amorphous InZnO_x (In/Zn = 1/2), O atom (neighbours Zn at 1.98 Å (which has 4 O), Zn at 2.05 Å (4 O), Zn at 2.09 Å (5 O), In at 2.33 Å (5 O)), defect-free, melt-quenched sample 5, broadened by 1 eV, energy scale aligned to the experimental peak of ZnO
functional: r2SCAN with half a core hole
remark: such values missed their lab check; a learned potential made the glass
onset of the O K-edge absorption (where the cross-section reaches 0.25 Mb): 531.18 eV
centroid of the O K-edge absorption (over 528 to 548 eV): 538.33 eV
peak energy of the O K-edge absorption (1st of 2 peaks): 533.0 eV
peak energy of the O K-edge absorption (2nd of 2 peaks): 538.6 eV

α-cristobalite SiO2(101) with 4.9 single silanols per nm², reaction O-AlMe2* + glycol → O-AlMe(OCH2CH2OH)* + CH4 (co-reactant's ligand exchange; following O-H* + AlMe3 → O-AlMe2* + CH4; the grafted Al is bonded to one O and one OH of the surface), 1.63 nm² cell
functional: r2SCAN+rVV10
remark: charges from the smooth valence density
Bader charge of the reacting Al atom at the transition state: 2.40 e
Bader charge of the reacting C atom at the transition state: -0.71 e

surface step CpAlH2(a) → AlH2(a) + Cp(a) on a RuAl(110) slab terminated by both Al and Ru
functional: harmonic transition-state theory on optB88-vdW//rev-vdW-DF2
remark: the same calculation in rev-vdW-DF2 missed its lab check on barriers; an adsorbate's ring lies on the surface, and has nearly left its metal; only an estimate, as no saddle converged; further bonds break past the saddle
log10 of the forward rate constant in s⁻¹ (200 °C): 6.2
log10 of the forward rate constant in s⁻¹ (300 °C): 7.6
log10 of the forward rate constant in s⁻¹ (400 °C): 8.6

isolated Ir adatom on Pt(111) under 3% biaxial compressive strain
functional: r2SCAN+rVV10
remark: this method missed its lab check on metal adatoms; the program warned about an electronic state
adsorption energy from the free atom (negative if bound): -4.655 eV

clean Cu(111), C atom (bonded to 4 C) of intact adsorbed dicobalt hexacarbonyl tert-butylacetylene, at a coverage of 0.67/nm²
functional: RPBE ΔSCF on r2SCAN+rVV10 geometries
remark: not checked against measurements; partly dissociated, with a bond stretched by over 18%
core-level C 1s binding-energy shift (relative to C bonded to 4 C in gaseous CCTBA, after adding the adsorbate-free surface's work function): -1.81 eV

one Zr adatom on free-standing monolayer h-BN with a four-atom hole (one N and its three neighbours) whose 6 rim atoms each carry one H
functional: RPBE on r2SCAN+rVV10 geometries
remark: not checked against measurements; assumes that the spin changes freely
barrier to pass through the sheet from where it lands: 1.13 eV

indium monoantimonide, Bi at the In position (Bi_In)
functional: HSE06
remark: an unsure finite-size correction; spin-orbit coupling matters here, and is left out; a lower state may be missing; this method missed its lab check
transition level above valence band (+1/0): 0.36 eV
transition level below conduction band (+1/0): 0.00 eV

amorphous In-Ga-Zn-O (In:Ga:Zn = 1:3:6), In atom (bonded to 5 O; 2.68 Å from the defect) at two interstitial H from a split H2 (charge 0; as one H on metal and a hydroxyl; the metals nearest to either H are Zn at 1.7 Å, Zn at 1.8 Å, Ga at 2.3 Å, Zn at 2.5 Å and In at 2.7 Å)
functional: r²SCAN
remark: such values missed their lab check, which had only other elements; a learned potential made the glass
quadrupole coupling C_Q of ¹¹⁵In: -196 MHz
field-gradient asymmetry η: 0.82

the gas-phase oxygen transfer Cu(acac) + N2O → CuO(acac) + N2, acac: acetylacetonate
functional: ωB97M-V//ωB97X-D3(BJ)
Eckart tunneling factor at the highest transition state (100 °C, triplet path): 1
Eckart tunneling factor at the highest transition state (200 °C, triplet path): 1
Eckart tunneling factor at the highest transition state (300 °C, triplet path): 1
Eckart tunneling factor at the highest transition state (400 °C, triplet path): 1

gaseous AlBr3(CO), name: tribromo(carbonyl)aluminium
functional: binary-encounter-Bethe (BEB) theory on Hartree-Fock orbitals with an ωB97M-V threshold
remark: this method missed its lab check
peak total electron-impact ionization cross section: 16.3 Å²

cation-codoped polar orthorhombic HfO2 containing Mg (6.25% of cation sites) and Nb (12.5% of cation sites), fully relaxed, single Hf26Nb4Mg2O64 SQS
functional: HSE06
mean static permittivity (at fixed strain): 23.6
static permittivity along the long axis a (at fixed strain): 20.3
static permittivity along b (at fixed strain): 25.3
static permittivity along the polar axis c (at fixed strain): 25.0

O diffusion along the Σ5(310)[001] STGB in fcc Ir
functional: RPBE
remark: the same calculation in r2SCAN missed its lab check
segregation energy from its most stable site in bulk Ir (negative if bound): -1.41 eV

bare GaN(10-10), ordered monolayer of the alcohol C4H10O (R-OH → RO* + H*, R = butyl, H* on a surface anion), 3.04 molecules per nm², 1 per cell
functional: rev-vdW-DF2
number of gauche bonds in the tails: 0 per cell
mean number of bonds to the surface: 1 per molecule
bond length from the molecule's O to the surface's Ga: 1.84 Å

CH2CH(CH2)O(ads) → CH2CHCH2(ads) + O(ads) on the Rh(100) surface
functional: RPBE//rev-vdW-DF2
activation barrier from the adsorbed reactant: 0.59 eV

VN (P-6m2), Rh migration by the vacancy mechanism, on N's site, paired with a vacancy of N, rich limits set by the pure elements or spontaneous vacancies, ignoring other compounds
functional: PBEsol on r2SCAN geometries
remark: the same calculation in r2SCAN missed its lab check; may not be converged with the cell's size; an upper bound; diffusion in real samples may be far faster
activation energy of diffusion with equilibrium vacancies (V-rich): 3.54 eV
activation energy of diffusion with equilibrium vacancies (N-rich): 6.30 eV

amorphous Ga-Zn oxide (Ga:Zn = 5:1), Ga atom (bonded to 4 O; 2.85 Å from the defect) at an O vacancy (charge +2; the missing O was bonded to 2 Ga and 1 Zn; nearest metals Zn at 2.1 Å, Ga at 2.4 Å, Ga at 2.6 Å, Ga at 2.9 Å and Ga at 3.2 Å)
functional: HSE06 on r2SCAN geometries
remark: such values missed their lab check; a learned potential made the glass
quadrupole coupling C_Q of ⁷¹Ga: 24.7 MHz

o-hafnium(IV) oxide (Pca2_1, No. 29), N–C complex (N_O–C_O), net charge +3, oxygen site of coordination number 3, defect symmetry C1
functional: r²SCAN
remark: the structure may be metastable in r2SCAN
bond length C-N (at the defect): 1.274 Å
net spin moment: 0 μB

interstitial O near the interface of orthorhombic Hf0.5Zr0.5O2(100) on amorphous SiO2, 1.2 Å into the amorphous SiO2 from interface 1, bonded to 1 O + 1 Si at charge +2, bonded to 1 Hf + 1 Si at charge -2
functional: r²SCAN
remark: one site in one model; a metastable level in HSE06; not converged with the cell's size; the same calculation in HSE06 missed its lab check
transition level above valence band of orthorhombic Hf0.5Zr0.5O2 (-1/-2): 1.28 eV

Si(100)-(2×1), with one OH and one H on each dimer, and every OH on the same side of the row, band of the Si-O stretch of OH bonded to Si (mixed with the motion of the slab's own bonds; 4 modes per cell), 1.2 nm² cell
functional: rev-vdW-DF2
mean length of the stretching bonds: 1.685 Å

ordered Mg0.125Zn0.875Se (F-43m, No. 216), Cr at the Zn position (Cr_Zn), ordered alloy, Wyckoff position 4b, coordinated by 4 Se at an average distance of 2.47 Å
functional: r2SCAN with HSE06 band edges
remark: less sure for a partly filled d or f shell; a charge may not be stable; the host's gap may be too narrow; this method missed its lab check
transition level above valence band (+2/+1): 0.10 eV
transition level below conduction band (+2/+1): 2.39 eV

gaseous C(OH), name: hydroxocarbon
functional: binary-encounter-Bethe (BEB) theory on G0W0 levels//ωB97X-D3(BJ)
remark: not checked against measurements
electron energy at the peak of the ionization cross section: 84 eV

chlorinated α-Al2O3(0001), with 5.1 terminal Cl and 5.1 bridging OH per nm², N atom (in C9H24HfN3; bonded to 2 C and Hf, and to Al of the surface; one of 2 alike) of the adsorbed product of the step O-H* + Hf(NEtMe)4 → O-Hf(NEtMe)3* + HNEtMe, coverage 0.73 per nm²
functional: PBEsol ΔSCF on r2SCAN+rVV10 geometries
remark: its lab check passed, but had no case like this; the product may have lower forms
core-level N 1s binding energy (from the vacuum level of the adsorbate-free surface, calibrated to one measured line): 405.31 eV

interstitial H near SiO2 on the (0001)/(000-1) faces of 4H-SiC, model 3, 2.3 Å into the 4H-SiC from interface 2, the C face, (000-1), of 4H-SiC against SiO2, bonded to 1 C at charge +1, bonded to 3 Si at charge -1
functional: r²SCAN
remark: one site in one model; a metastable level in HSE06; the same calculation in HSE06 missed its lab check
transition level above valence band of 4H-SiC (+1/0): 2.28 eV

V_Si near the Si2N2O/Si(001) interface, Si side of interface 2, 3.5 Å in, site bound to 4 Si
functional: TASK
remark: one site in one model; a nearby site is lower; a lower state of another sort isn't counted; includes a wider rearrangement of the stack; its rebonding leaves an atom further out short of a bond; not converged with the cell's size; the same calculation in HSE06 missed its lab check
effective correlation energy U (charge +1): 0.86 eV

the aqueous cleavage of the Si-O bond of Si(OH)3-OSi(OH)3 (a cluster model of SiO2) by H3PO4, no further explicit waters, etchant at 1 mol/L, associative path
functional: PBE0-D3(BJ)/SMD//B3LYP-D4
remark: this method missed its lab check
Gibbs energy barrier at 25 °C (largest rise from the reactants or any minimum reached first): 84.3 kJ/mol
log10 of the Eyring rate per bond in s⁻¹ (25 °C, 1 mol/L of etchant): -2.0

amorphous Si3N4 at surface coverages of 4.3 nm⁻² for NH2 and 4.3 nm⁻² for NH, band of the Si-N stretch of NH2 bonded to Si (3 modes per cell) at the reacting site before the step N-H* + Hf(NMe2)4 → N-Hf(NMe2)3* + HNMe2, 1.2 nm² surface cell
functional: PBEsol
remark: one small patch, and a learned potential made the glass
mean length of the stretching bonds: 1.733 Å

the aqueous cleavage of the Ga-N bond of Ga(OH)2(H2O)-NHGa(OH)2(H2O) (a cluster model of GaN) by HF2⁻ with NH4⁺, 3 further explicit waters, etchant at 1 mol/L, its parts already together, a path on which the metal first binds the new group
functional: r2SCAN-D4/SMD//B3LYP-D4
remark: this method missed its lab check; includes the metal's uptake of water; the metal may hold too few waters; forms with a further bridge, which can be much lower, were left out
Gibbs energy of the first transition state relative to the separated reactants (Ga-F forms, 25 °C): -13.2 kJ/mol

nitrogen-doped polar orthorhombic HfO2 (space group Pca2_1), N on 3.12% of anion sites, compensating V_O on 1.56% of O sites, epitaxially constrained to the polar phase's -2% biaxially strained (111) plane, in its own most stable orientation, Hf32O61N2 cell
functional: r2SCAN+rVV10
remark: not checked against measurements
energy relative to the polar Pca21 film: 0.0 meV per formula unit

Si* adlayer on Al/Cu-terminated θ-CuAl2(101), supercell area of 1.41 nm²
functional: optB88-vdW//rev-vdW-DF2
remark: not checked against measurements; lies above a mixture of thinner and denser layers in rev-vdW-DF2
mean formation energy per adsorbate (10.7 per nm², against SiH4(g) and H2(g)): 0.08 eV

TS1 of aqueous Si-N bond scission by H2O in the SiN cluster model SiF3-NHSi(OH)3, 3 further explicit waters, in pure water, associative path; at this point: Si-O forms
functional: ωB97M-V/SMD//B3LYP-D4
Si-N Wiberg bond order (bond to the leaving group): 0.85
intrinsic atomic orbital charge on the central Si: 2.07 e
intrinsic atomic orbital charge on the leaving N: -1.24 e

interstitial-type O defect near the boundary of non-crystalline Al2O3 on non-crystalline InGa3Zn2O8, 0.2 Å from interface 1 inside amorphous Al2O3, coordinated by 1 Ga + 1 O in the +1 charge state and by 2 Ga + 1 Zn in the -2 state
functional: HSE06
remark: one site in one model; its depth differs with its charge; this method missed its lab check
transition level above valence band of amorphous InGa3Zn2O8 (0/-2): 2.22 eV
transition level below conduction band of amorphous InGa3Zn2O8 (0/-2): 0.64 eV
transition level above valence band of amorphous Al2O3 (0/-2): 1.96 eV
transition level below conduction band of amorphous Al2O3 (0/-2): 3.48 eV

shorted capacitor of wurtzite Al0.67Sc0.33N (0001) on Mo(110) and under Ti-ended TiN(111), 8 cation planes thick, ordered alloy with zigzag chains of the rarer cation, bcc Mo and rock-salt TiN strained to fit the film, abrupt single-domain model, polarized toward the top interface, at the interface that the polarization points away from
functional: r2SCAN+rVV10
remark: not checked against measurements; the top electrode is strained by up to 5.6%
areal density of contacts from the film's Sc to the electrode's Mo: 15.7 per nm²
shortest length of contacts from the film's Sc to the electrode's Mo: 2.75 Å
mean length of contacts from the film's Sc to the electrode's Mo: 3.28 Å